First-principles data

Ir₂MgY₂ (space group Immm), 1.5 GPa / rMS-RPBEl / average DOS within approximately ±0.2 eV of the Fermi level: 0.473 states/eV per atom
NiTa₇ (space group P4/mmm), using the TiTa₇ cell parameters / HSE06 / average DOS within approximately ±0.2 eV of the Fermi level: 0.657 states/eV per atom
CuMo (space group Pmmn) / rSCAN / average DOS within approximately ±0.2 eV of the Fermi level: 0.584 states/eV per atom / average Fermi velocity: 4.422 10⁵ m/s
CuP₂Ti (space group P4/nmm), using the CuZrP₂ cell parameters / LDA (remark: doubtful: the average over energy may be far from the value at the Fermi level itself, and can even change the other way) / average DOS within approximately ±0.2 eV of the Fermi level: 0.407 states/eV per atom
TaV3P2 (space group I4mm) / HSE06 / average DOS within approximately ±0.2 eV of the Fermi level: 0.434 states/eV per atom
NbWGeC3 (space group P3m1) / HISS+SOC / average DOS within approximately ±0.2 eV of the Fermi level: 0.260 states/eV per atom
CMoRuV (space group P-3m1) / rMS-RPBEl / average DOS within approximately ±0.2 eV of the Fermi level: 0.663 states/eV per atom
fluorite-type CoSi2 (space group Fm-3m), +3% biaxial strain in the (110) plane, other dimensions held / r²SCAN / average DOS within approximately ±0.2 eV of the Fermi level: 0.350 states/eV per atom / average Fermi velocity: 7.363 10⁵ m/s / direction-averaged Drude plasma frequency: 6.268 eV / directionally averaged resistivity–mean free path product: 9.706 10⁻¹⁶ Ω m² / strain energy E_s: 29.45 meV/atom / average in-plane stress (tensile positive): 11.59 GPa; vs expt.: unstrained CoSi2 (Fm-3m): plasma energy = 5.8 eV (optical)
MgAgCu (space group P4/nmm) / rVV10 / average DOS within approximately ±0.2 eV of the Fermi level: 0.311 states/eV per atom
BCo₂Ga₂La (space group P4/mmm) / AM05 / average DOS within approximately ±0.2 eV of the Fermi level: 0.592 states/eV per atom / electron spin polarization in an energy window around E_F: 18.81 % / largest local magnetic moment (spin contribution): 0.680 μB
Cu₃GeLa₄ (space group Pmm2), +0.8% equibiaxial strain in (001) / LDA / average DOS within approximately ±0.2 eV of the Fermi level: 1.130 states/eV per atom
CoGe₂Si₂Zr (space group R3m), using the TiCoGe₂Si₂ cell parameters / GGA-PBEsol / average DOS within approximately ±0.2 eV of the Fermi level: 0.267 states/eV per atom / direction-averaged Drude plasma frequency: 4.022 eV / intraband plasma frequency ω_p (E ∥ ab): 3.800 eV / intraband plasma energy for polarisation parallel to the c axis: 4.433 eV / directionally averaged resistivity–mean free path product: 18.51 10⁻¹⁶ Ω m² / ρλ perpendicular to the c-axis: 20.43 10⁻¹⁶ Ω m²
Ga₃Mg₂Ru (space group R-3m), -1% equibiaxial strain in (0001) / LDA / average DOS within approximately ±0.2 eV of the Fermi level: 0.382 states/eV per atom
L13 CuPt₃ / SOGGA / average DOS within approximately ±0.2 eV of the Fermi level: 0.827 states/eV per atom / direction-averaged Drude plasma frequency: 7.495 eV / directionally averaged resistivity–mean free path product: 5.907 10⁻¹⁶ Ω m²
Se₄Te₂Zr₃ (space group P-3m1) / rev-vdW-DF2 / average DOS within approximately ±0.2 eV of the Fermi level: 0.235 states/eV per atom
Co₂CuTi₃ (space group P4/mmm), -3% equibiaxial strain in (001) / GGA-PBEsol / average DOS within approximately ±0.2 eV of the Fermi level: 1.154 states/eV per atom / electron spin polarization in an energy window around E_F: 22.68 % / largest local magnetic moment (spin contribution): 0.619 μB / strain energy E_s: 8.780 meV/atom / average in-plane stress (tensile positive): -3.052 GPa
D0a Cu₃Ti, ε_[010] = -2%, uniaxial / r²SCAN+D3(BJ)-ATM / average DOS within approximately ±0.2 eV of the Fermi level: 0.618 states/eV per atom / strain energy E_s: 2.313 meV/atom / longitudinal stress in uniaxial tension (+) or compression (−): -3.109 GPa
WAl (space group Fd-3m) / r²SCAN / average DOS within approximately ±0.2 eV of the Fermi level: 0.206 states/eV per atom / average Fermi velocity: 4.895 10⁵ m/s / G_H: 64.23 GPa / aggregate Young's modulus Y (VRH): 175.3 GPa / elastic stiffness coefficient c11: 239.5 GPa / elastic stiffness coefficient c12: 204.4 GPa
α-OSn, ε_[110] = -3%, uniaxial / HSE06+D3(BJ) / average DOS within approximately ±0.2 eV of the Fermi level: 0.047 states/eV per atom / strain energy E_s: 9.813 meV/atom / longitudinal stress in uniaxial tension (+) or compression (−): -6.445 GPa
TiWZn₄ (space group F-43m) / LDA / average DOS within approximately ±0.2 eV of the Fermi level: 0.463 states/eV per atom
N₃VZr₂ (space group Immm) / revTPSS / average DOS within approximately ±0.2 eV of the Fermi level: 0.415 states/eV per atom / electron spin polarization in an energy window around E_F: 27.71 % / largest local magnetic moment (spin contribution): 1.692 μB
KSb₃Zn₄ (space group P4/mmm) / LDA / average DOS within approximately ±0.2 eV of the Fermi level: 0.115 states/eV per atom
Ba₂NbO₆Sn (space group P4/mmm) / HSE06 / average DOS within approximately ±0.2 eV of the Fermi level: 0.105 states/eV per atom / G_H: 88.74 GPa / aggregate Young's modulus Y (VRH): 219.0 GPa / elastic stiffness coefficient c11: 295.9 GPa / elastic stiffness coefficient c12: 84.97 GPa / elastic stiffness coefficient c13: 66.67 GPa
Al₂CuPt (space group Cmme) / GGA-PBEsol / average DOS within approximately ±0.2 eV of the Fermi level: 0.207 states/eV per atom / G_H: 74.93 GPa / aggregate Young's modulus Y (VRH): 195.6 GPa / Voigt-Reuss-Hill Poisson ratio ν_VRH: 0.305 / polycrystalline P-wave velocity: 5.307 km s⁻¹ / transverse elastic wave velocity in the polycrystal: 2.810 km s⁻¹